Computed values

With r2SCAN, we obtain for InLu13Ni6 (space group R-3m, No. 166) an avg. Bader charge (Lu) of 1.02 e, an avg. Bader charge (Ni) of -1.82 e and an avg. Bader charge (In) of -2.31 e.
With r2SCAN, we obtain for CoPd2Te2 (space group Ibam, No. 72) an avg. Bader charge (Co) of 0.06 e, an avg. Bader charge (Pd) of -0.13 e and an avg. Bader charge (Te) of 0.10 e.
With r2SCAN, we obtain for La4Mg3Ni2 (space group P2/m, No. 10) an avg. Bader charge (La) of 0.90 e, an avg. Bader charge (Mg) of -0.16 e and an avg. Bader charge (Ni) of -1.57 e.
Calculations on MnFeBr4 (space group C2/m) with r²SCAN+U+rVV10 yield an avg. Bader charge (Mn) of 1.35 e, an avg. Bader charge (Fe) of 1.25 e and an avg. Bader charge (Br) of -0.65 e.
Calculations on Ca2Co12P7 (space group P-6, No. 174) with r2SCAN yield an avg. Bader charge (Ca) of 1.33 e, an avg. Bader charge (Co) of 0.15 e and an avg. Bader charge (P) of -0.64 e.
With r²SCAN+U, we obtain for F6InPu (space group Fm-3m, No. 225) an avg. Bader charge (In) of 2.24 e, an avg. Bader charge (Pu) of 2.39 e and an avg. Bader charge (F) of -0.77 e.
Calculations on BiPtSe (space group P3m1) with r2SCAN yield an avg. Bader charge (Bi) of 0.78 e, an avg. Bader charge (Pt) of -0.45 e and an avg. Bader charge (Se) of -0.34 e.
Calculations on bismuth(III) sulfate (space group C2/c, No. 15) with r2SCAN yield an avg. Bader charge (Bi) of 2.23 e, an avg. Bader charge (S) of 4.08 e and an avg. Bader charge (O) of -1.39 e.
With r2SCAN, we obtain for Cu2SrZn (space group R-3m, No. 166) an avg. Bader charge (Sr) of 1.34 e, an avg. Bader charge (Cu) of -0.57 e and an avg. Bader charge (Zn) of -0.20 e.
With r²SCAN+rVV10, we obtain for BaSc2Sb2O (space group P4/mmm) an avg. Bader charge (Ba) of 1.35 e, an avg. Bader charge (Sc) of 1.67 e, an avg. Bader charge (Sb) of -1.62 e and an avg. Bader charge (O) of -1.45 e.
Calculations on BaPt2Zn9 (space group I4_1/amd, No. 141) with r2SCAN yield an avg. Bader charge (Ba) of 1.20 e, an avg. Bader charge (Pt) of -1.24 e and an avg. Bader charge (Zn) of 0.14 e.
With r2SCAN, we obtain for In2MgSc2 (space group P4/mbm, No. 127) an avg. Bader charge (Sc) of 1.41 e, an avg. Bader charge (Mg) of 1.26 e and an avg. Bader charge (In) of -2.04 e.
Calculations on Cu4ScSi4Y2 (space group Immm, No. 71) with r2SCAN yield an avg. Bader charge (Y) of 1.65 e, an avg. Bader charge (Sc) of 1.57 e, an avg. Bader charge (Cu) of -0.35 e and an avg. Bader charge (Si) of -0.87 e.
With r²SCAN+U+rVV10, we obtain for NaW2O2Br6 (space group Imm2) an avg. Bader charge (Na) of 0.89 e, an avg. Bader charge (W) of 2.25 e, an avg. Bader charge (O) of -1.12 e and an avg. Bader charge (Br) of -0.53 e.
With r²SCAN+U, we obtain for AgCoF4 (space group Cmmm) an avg. Bader charge (Ag) of 0.89 e, an avg. Bader charge (Co) of 1.94 e and an avg. Bader charge (F) of -0.71 e.
Calculations on Y4CuTe3 (space group Cmmm) with r²SCAN+rVV10 yield an avg. Bader charge (Y) of 1.64 e, an avg. Bader charge (Cu) of -2.09 e and an avg. Bader charge (Te) of -1.50 e.
With r²SCAN+U, we obtain for La3O8Se2Ti3 (space group P2_1/m, No. 11) an avg. Bader charge (La) of 2.07 e, an avg. Bader charge (Ti) of 2.23 e, an avg. Bader charge (O) of -1.30 e and an avg. Bader charge (Se) of -1.26 e.
Calculations on AlBZn (space group P-3m1, No. 164) with r2SCAN yield an avg. Bader charge (Zn) of -0.36 e, an avg. Bader charge (Al) of 1.57 e and an avg. Bader charge (B) of -1.21 e.
Calculations on CuIn4 (space group P4/mmm, No. 123) with r2SCAN yield an avg. Bader charge (Cu) of -0.44 e and an avg. Bader charge (In) of 0.11 e.
With r²SCAN+U+rVV10, we obtain for Ag2FeI4 (space group I-42m, No. 121) an avg. Bader charge (Ag) of 0.33 e, an avg. Bader charge (Fe) of 1.03 e and an avg. Bader charge (I) of -0.42 e.
With r²SCAN+rVV10, we obtain for C4H9CaCl2N3O11 (space group P-1, No. 2) an avg. Bader charge (Ca) of 1.68 e, an avg. Bader charge (C) of 0.90 e, an avg. Bader charge (O) of -1.11 e, an avg. Bader charge (N) of -1.33 e, an avg. Bader charge (H) of 0.48 e and an avg. Bader charge (Cl) of 3.32 e.
With r2SCAN, we obtain for Co3Ge5La2 (space group Ibam, No. 72) an avg. Bader charge (La) of 1.49 e, an avg. Bader charge (Co) of -0.32 e and an avg. Bader charge (Ge) of -0.40 e.
With r2SCAN, we obtain for Rh4ZnAl5 (space group P4/mmm) an avg. Bader charge (Rh) of -2.20 e, an avg. Bader charge (Zn) of -0.89 e and an avg. Bader charge (Al) of 1.94 e.
Calculations on FrP3Zn4 (space group P4/mmm, No. 123) with r2SCAN yield an avg. Bader charge (Fr) of 0.78 e, an avg. Bader charge (Zn) of 0.65 e and an avg. Bader charge (P) of -1.13 e.